Sr5Se4Te [I4/m], Sb substituting for Se, 1 in 16
functional: DFT-PBEsol
substitution energy: 3.4 eV

orthorhombic ZnSnO3 (010) [#30], 15.6 Å film
functional: MACE-MPA-0+D3(BJ) (machine-learned potential)
specific surface energy: 1.5 J m-2

rhombohedral CuSiAsS (11-20) [#160], 7.5 Å film
functional: DFT-r2SCAN
mean nearest-neighbor separation: 2.212 Å
z_max − z_min of the slab's atomic positions: 6.323 Å
shortest interatomic distance: 2.075 Å

trigonal ordered Hf0.25Zr0.5Ti0.25N [#156], substitutional Ru on the Zr site (Ru_Zr) (site 2 of 2), 1 in 8
functional: DFT-r2SCAN
unit cell dimension a: 3.119 Å
unit-cell edge length c: 10.79 Å
per-atom volume change ΔV/V_0: -0.355 %

triclinic ordered GaAlSTe1.5Se0.5 [#1]
functional: DFT-r2SCAN
electron effective mass: 0.50 m_0

β-HgS, substitutional Mn on the Hg site (Mn_Hg), 1 in 16
functional: DFT-r2SCAN
substitution energy: -1.8 eV

monoclinic Cd4Zn2S5Te [#8], neutral Te-on-Cd antisite (Te_Cd) (site 3 of 4), 24-atom cell
functional: DFT-PBEsol
remark: doubtful: it relaxed to a cell whose proportions differ from the given one's by over 8%
calculated largest gap near E_F: 0.289 eV
calculated energy of the lowest unoccupied state relative to the highest occupied state: 0.289 eV

HfTiSnS6, neutral S vacancy (V_S) (site 1 of 2) in a sheet, 36-atom cell
functional: DFT-HSE06
conduction band minimum below the vacuum level: 5.3 eV

PdAuAg, (100) slab, about 9 Å thick (on the ordered crystal's own axes)
functional: rev-vdW-DF2
calculated band gap E_g: 0.0 eV

AuAg3 [C2/m]
functional: DFT-r2SCAN
volume per atom: 17 Å³ per atom

monoclinic Hf10MoGe5 [#12], close pair
functional: r²SCAN+SOC
remark: doubtful: it includes the strain energy of another functional's geometry
pair interaction energy (negative = attractive): -0.560 eV

orthorhombic Ca2CuO3 [#71], substitutional Bi on the Ca site (Bi_Ca), 1 in 10
functional: optB88-vdW
density of electronic states g(E) within roughly 0.4 eV on either side of the Fermi level: 0.185 states/eV per atom